Computed values

YbPdCu4 in F-43m by r²SCAN (remark: doubtful: two programs disagree under PBEsol) → formation energy from the elements -0.30 eV/atom
BaCa2I6 in R-3m by rVV10 → formation energy from the elements -2.00 eV/atom
Ti4MoRu3 in P4/mmm by SevenNet-l3i5 (machine-learned potential) → formation energy from the elements -0.65 eV/atom
MoPt2Ni2 in C2/m by mBEEF → formation energy from the elements -0.25 eV/atom
RbGaGeBr6 in P312 by LDA → formation energy from the elements -1.18 eV/atom
AgCuSn in P-6m2 by LDA (remark: doubtful: it includes the strain energy of another functional's geometry) → formation energy from the elements 0.19 eV/atom
In2Ga5P4As3 in Cm by r²SCAN → formation energy from the elements -0.44 eV/atom
K2PI5 in I4mm by LDA → formation energy from the elements -1.04 eV/atom